Q: What does r2SCAN give for Pt substituting for Ru (5-fold site) in LaRu2Sb2 (Cmme) (1 in 12)?
A: The density of states within about 0.4 eV of the Fermi level is 0.546 states/eV per atom.

Q: What does EAM (force field) give for the (100) facet of Ag₄Ti (I4/m) (film 12.8 angstroms in thickness)?
A: The surface energy is 1.2 J/m².